Computed values

Calculations on an As dangling bond (backed by two Ga and one In) with O in place of the As near the interface of Al2O3 on In0.5Ga0.5As(110) (1.0 Å into the In0.5Ga0.5As from interface 2, the lower (110) face of In0.5Ga0.5As against Al2O3) with DFT (r2SCAN) (remark: one site in one model; one charge is only metastable; the defect moves or rebonds away from this site; a nearby site is lower; a lower state of another sort isn't counted; includes a wider rearrangement of the stack; the same calculation in HSE06 missed its lab check) yield a (0/-1) charge transition level above the VBM of In0.5Ga0.5As of 0.92 eV and a (0/-2) charge transition level above the VBM of In0.5Ga0.5As of 0.58 eV.